First-principles data

| crystal | symmetry | theory | spectral width of the indefinite-permittivity range [eV] | ⟨ε<sub>2</sub>^inter⟩ (800–2500 nm) |
|---|---|---|---|---|
| Al<sub>2</sub>LaPt<sub>2</sub> | I4/mmm, No. 139 | r2SCAN | 0.00 | 31 |